rocksalt indium arsenide (Fm-3m, cubic) / HSE03 / density of states within about 0.4 eV of the Fermi energy: 0.512 states/eV per atom
SrCaNiZn (R3m, rhombohedral), neutral Ca-on-Zn antisite defect (CaZn), 28-atom simulation cell / HISS / density of states within about 0.4 eV of the Fermi energy: 0.522 states/eV per atom
GdOs2Si2 (I4/mmm, tetragonal) / PBEsol / density of states within about 0.4 eV of the Fermi energy: 0.601 states/eV per atom / spin polarization ratio near the Fermi energy: -8.07 % / maximum spin magnetic moment on a single atom: 7.006 μ_B
IrGe2 (Fm-3m, cubic), substitutional Sb on the Ge site (SbGe), on 1 of 16 sublattice sites / HSE06 / density of states within about 0.4 eV of the Fermi energy: 0.352 states/eV per atom
HfSb2 (hafnium diantimonide) (P4/nmm, tetragonal), neutral vacant Sb site (VSb) (5-fold site), 24-atom simulation cell / HISS / density of states within about 0.4 eV of the Fermi energy: 0.287 states/eV per atom
HfZr5In6 (Immm, orthorhombic), substitutional Ta on the Zr site (TaZr) (site 3 of 3), on 1 of 15 sublattice sites / HISS / density of states within about 0.4 eV of the Fermi energy: 0.439 states/eV per atom
Pd2AsSe (P21/c), neutral As vacancy, 32-atom cell / r2SCAN / density of states within about 0.4 eV of the Fermi energy: 0.450 states/eV per atom
La2Pd4Sb3As (P-4m2) / HISS / density of states within about 0.4 eV of the Fermi energy: 0.285 states/eV per atom
La3Ir4P4 (Immm, orthorhombic), substitutional Au on the Ir site (AuIr) (4-fold site), on 1 of 12 sublattice sites / PBEsol / density of states within about 0.4 eV of the Fermi energy: 0.447 states/eV per atom
Hf2Zr4Nb2CN7 (Cm, monoclinic), well-separated dopants / OFR2 / density of states within about 0.4 eV of the Fermi energy: 0.360 states/eV per atom
Ti3V2CrC6 (C2/m, monoclinic), substitutional Hf on the Ti site (Hf_Ti) (site 1 of 2), on 1 of 6 sublattice sites / r2SCAN / density of states within about 0.4 eV of the Fermi energy: 0.327 states/eV per atom / spin polarization ratio near the Fermi energy: 9.46 % / cell spin magnetic moment: 4.156 μ_B / maximum spin magnetic moment on a single atom: 2.010 μ_B
Hf3SSeTe4 (P3m1, trigonal), neutral vacant Hf site (VHf) (next to 3 S), 36-atom simulation cell / rev-vdW-DF2 (remark: doubtful: the cell, or its vacuum, may be too small for this result) / density of states within about 0.4 eV of the Fermi energy: 0.246 states/eV per atom
Ti5In2N3 (R-3m, rhombohedral), substitutional Ga on the In site (GaIn), on 1 of 8 sublattice sites / N12 / density of states within about 0.4 eV of the Fermi energy: 0.534 states/eV per atom
Sc2Rh5CuB2 (P4/mbm, tetragonal), substitutional Fe on the Cu site (FeCu), on 1 of 4 sublattice sites / r²SCAN+rVV10 / density of states within about 0.4 eV of the Fermi energy: 0.429 states/eV per atom / spin polarization ratio near the Fermi energy: 0.33 % / cell spin magnetic moment: 4.527 μ_B / maximum spin magnetic moment on a single atom: 3.411 μ_B
D019 Ti3Sn (P6_3/mmc, hexagonal), substitutional Na on the Sn site (NaSn), on 1 of 6 sublattice sites / r2SCAN / density of states within about 0.4 eV of the Fermi energy: 1.075 states/eV per atom
Hf2TiTe6 (P-3m1, trigonal), neutral vacant Te site (VTe) (site 1 of 3), 36-atom simulation cell / LDA / density of states within about 0.4 eV of the Fermi energy: 0.472 states/eV per atom
Sr2Pt4NiSi3 (P-4m2, tetragonal), substitutional Ga on the Si site (GaSi) (5-fold site), on 1 of 12 sublattice sites / PBEsol / density of states within about 0.4 eV of the Fermi energy: 0.679 states/eV per atom
Ru2GeSn (P4/mmm, tetragonal), neutral vacant Sn site (VSn), 32-atom simulation cell / PBEsol / density of states within about 0.4 eV of the Fermi energy: 0.407 states/eV per atom
Ga4AlPSb4 (Cm, monoclinic) / WC / density of states within about 0.4 eV of the Fermi energy: 0.050 states/eV per atom
MgScNb2N4 (P2/m, monoclinic), neutral vacant Sc site (VSc), 32-atom simulation cell / HISS / density of states within about 0.4 eV of the Fermi energy: 0.225 states/eV per atom
WP2 (tungsten diphosphide) (C2/m, monoclinic), substitutional Bi on the P site (BiP) (6-fold site), on 1 of 24 sublattice sites / optPBE-vdW / density of states within about 0.4 eV of the Fermi energy: 0.354 states/eV per atom
Sc2S (P6_3mc, hexagonal), neutral N interstitial (N_i), 24-atom simulation cell / HISS / density of states within about 0.4 eV of the Fermi energy: 0.566 states/eV per atom
Ti7CN6 (C2/m), neutral N vacancy (site 1 of 3), 42-atom cell / LDA / density of states within about 0.4 eV of the Fermi energy: 0.399 states/eV per atom
Nb4VN5 (P-6m2), H substituting for N (site 2 of 3), 1 in 20 / r2SCAN / density of states within about 0.4 eV of the Fermi energy: 0.233 states/eV per atom